Calculated properties

When Rb2ReI6 [#87] is calculated with r²SCAN+rVV10, the max. atomic moment is 2.12 Bohr magnetons, the μ_0M is 0.00 T and the magnetic energy difference ΔE = E_other − E_FM (lowest-energy other order) is -16 meV per magnetic atom.